Computed values

Calculations on InPd5La12 in #71 with r²SCAN yield a distance between the nearest lanthanum and palladium atoms of 2.86 Å and a distance between the nearest lanthanum and indium atoms of 3.55 Å.